Computed values

reaction Al(N(CH3)2)(CH3)2* → Al(CH3)2* + N(CH3)2* on Mo(111)
functional: r2SCAN+rVV10//rev-vdW-DF2
remark: this method puts whole depositions too far uphill
energy of reaction with all species adsorbed separately: 0.12 eV

IrSi(011) surface step from IrCl3* + H* to IrCl2* + HCl* (terminating layer Si, crystal axes b < a < c)
functional: RPBE//rev-vdW-DF2
remark: this method puts whole depositions too far uphill; a bond is so stretched that an adsorbate may be little more than its pieces
energy of reaction with all species adsorbed separately: 0.30 eV

Cu₂O(100) with 5.6×10¹⁴ cm⁻² bridging OH (copper native oxide model), reaction Mo(C6H6)2 → C12H11Mo* + H* (by C-H scission), surface cell area 1.43 nm²
functional: r2SCAN+rVV10
remark: not checked against measurements; a structure isn't fully relaxed
annealed-surface reaction energy, separated reactants to adsorbed products: -1.10 eV

conversion of MoCl₂* and H* into MoCl* and HCl* over the silicon-terminated (101̄1) facet of hexagonal MoSi₂
functional: rev-vdW-DF2
remark: this method puts whole depositions too far uphill; a bond is so stretched that an adsorbate may be little more than its pieces
energy of reaction with all species adsorbed separately: 1.16 eV